At the r2SCAN level, Ni1 Si4 Ti1 W2 (Pm) (+2.4% [010] uniaxial strain) shows a DOS near EF (about ±0.2 eV) of 0.617 states/eV per atom. According to r2SCAN+D3(BJ), Pt1 S6 Zr2 (C2/m) (under 6 GPa) has a calculated VBM–CBM gap of 0.86 eV.